Simulation summary

formula, symmetry, system, theory, remark, WF [eV]
BaCaZn, "P4/nmm, No. 129", "(110) surface, 5.4 Å film", r2SCAN meta-GGA, -, 2.56
PtPd2Al, "I4/mcm, No. 140", "(101) surface, 11.1 Å film", HSE06 hybrid DFT, -, 4.96
LaPd2Sn2, "C2/m, No. 12", "(010) surface, 3.4 Å film", DFT (PBEsol), -, 4.12
UCu2P2, "P-3m1, No. 164", "(11-20) surface, 7.7 Å film", r2SCAN meta-GGA, doubtful, 3.88
Be6NiZn, "R-3m, No. 166", "(11-20) surface, 9.2 Å film", r2SCAN meta-GGA, -, 5.07
IrNi, "I41/amd, No. 141", "(001) surface, 9.3 Å film", MS-B86bl, -, 5.27
La8Ag2Al, "C2/m, No. 12", "(110) surface, 9.8 Å film", DFT (PBEsol), -, 2.82
Au4Cu5Zn, C2/m, "(010) surface, 3.9 Å film", HSE06 hybrid DFT, -, 4.81
ZrNbSi, Pnma, "(010) surface, 5.4 Å film", DFT (PBEsol), -, 3.68
Au5In2, C2/c, "(001) surface, 3.8 Å film", HISS, -, 3.88
ZrGa2Al, "I-4m2, No. 119", "(100) surface, 3.9 Å film", r2SCAN meta-GGA, -, 4.22
V5Mo4Rh, P4/mmm, "(110) surface, 4.3 Å film", HSE06 hybrid DFT, -, 4.59